Simulation summary

When KSbCl6 in C2/c is calculated with r2SCAN+rVV10, the specific heat c_v at 298 K is 0.499 J/g·K.
When Gd3MnGaS7 in P63 is calculated with DFT-r2SCAN, the specific heat c_v at 298 K is 0.335 J/g·K.
We ran r2SCAN+U on CoAl3O6 in R3 and found that its specific heat c_v at 298 K is 0.671 J/g·K.
We ran DFT-r2SCAN on Ti(SO4)2 in R3 and found that its specific heat c_v at 298 K is 0.726 J/g·K.